Calculated properties

PBEsol gives a MoAs₂(100) slab in No. 139 (8.4 Å thin film) an electron work function of 4.45 eV.
MACE-MPA-0+D3(BJ) (machine-learned potential) gives a neutral vacant oxygen site (3-fold site) in YNbO₄ in No. 13 (24-atom cell, μ_i = μ_i(pure element)) a formation energy of 5.58 eV.
PBE gives a neutral Ge vacancy (site 1 of 2) in GeSiO4 in Cc (24-atom cell, from the pure elements) a formation energy of 11.57 eV.
r2SCAN+D3(BJ) predicts that HfZr₂Se₆ in No. 148 has a cell parameter a of 6.536 Å, a lattice parameter c of 18.55 Å, a ρ_calc of 6.060 g/cc, a mean nearest-neighbour (NN) spacing of 2.672 Å and a mean interlayer d-spacing of 6.183 Å.